Calculated properties

Formula & Symmetry & Functional & Alloy formation enthalpy from the R3̄m parent compounds GeP and SnP [meV atom⁻¹] \\
\hline
SnGe₃P₄ & C2/m & r2SCAN+D3(BJ) & 24.53 \\